Simulation summary

Ni2AsPO8 [Imm2] was studied in r2SCAN, where its net spin moment equals 0.17 μB per atom.

A hydrogen dopant on an oxygen site (H_O) (5-fold site) in trigonal Al2O7Rb2Sb2 [P-3m1, no. 164] (1 in every 14 substituted) was studied in r2SCAN, where its calculated widest gap in the density of states around EF equals 1.970 eV and its calculated HOMO-LUMO energy gap ΔEHL equals 1.014 eV.

Within r²SCAN+D3(BJ), trigonal Bi2Sb4Te9 [P3m1, no. 156] is found to have a unit-cell edge length a of 4.317 Å and a c of 31.21 Å.

Within LDA, the tetragonal IrRuSi2Sr (100) surface [I-4m2, no. 119] (10.4 Å thick film) (remark: doubtful: it includes the strain energy of another functional's geometry) is found to have a surface formation energy of 2.05 J m⁻².

monoclinic Au2InSb [Pm, no. 6] was studied in PBEsol, where its density of electronic states g(E) within roughly 0.4 eV on either side of the Fermi level equals 0.382 states/eV per atom.

Within r²SCAN+SOC, the cubic InPtZnZr (110) surface [F-43m, no. 216] (4.6 Å thick film) is found to have an E_vac − EF of 4.43 eV.

Within PBEsol, S substituting for N (site 2 of 2) in Ti4AlN3 [P63/mmc] (4.17% S) (remark: doubtful: the moment doesn't fit the electron count, so bands are partly filled on this k-mesh) is found to have a calculated HOMO-LUMO energy gap ΔEHL of 0.000 eV.

the tetragonal NaPoSe2 (101) surface [I41/amd, no. 141] (5.3 Å thick film) was studied in EV93, where its density of electronic states g(E) within roughly 0.2 eV on either side of the Fermi level equals 0.406 states/eV per atom.

Within HSE03+SOC, a sheet of trigonal germanium monotelluride [P3m1, no. 156] (3 monolayers) is found to have a calculated direct gap Eg,dir of 1.141 eV.

A tantalum dopant on a titanium site (Ta_Ti) in tetragonal Ga2Nb2Ti [P4/mbm, no. 127] (1 in every 6 substituted) was studied in OFR2, where its density of electronic states g(E) within roughly 0.4 eV on either side of the Fermi level equals 0.706 states/eV per atom.

the orthorhombic Fe2LaNP (100) surface [Cmcm, no. 63] (7.5 Å thick film) was studied in PBEsol, where its surface formation energy equals 1.95 J m⁻².

Within PBEsol+DMFT, orthorhombic ferrous sulphate [Pnma, no. 62] is found to have a maximum PM-phase persistent d-shell moment of 3.868 μB and a maximum instantaneous local moment of a d shell of 3.885 μB.

monoclinic Hg2S3SeZn2 [Cm, no. 8] was studied in TM, where its me* equals 0.08 mₑ.

orthorhombic InS2Se2Ta2 [Imm2, no. 44] was studied in PET-OMAD-S (machine-learned potential), where its compression modulus equals 46 GPa.

Within LAK, a neutral boron interstitial (B_i) in orthorhombic MoN4W3 [Pmn21, no. 31] (32-atom supercell) is found to have a density of electronic states g(E) within roughly 0.4 eV on either side of the Fermi level of 0.392 states/eV per atom.

monoclinic manganese metagermanate [C2/c, no. 15] was studied in HSE06 (remark: not the ground state), where its calculated E_gap equals 2.39 eV.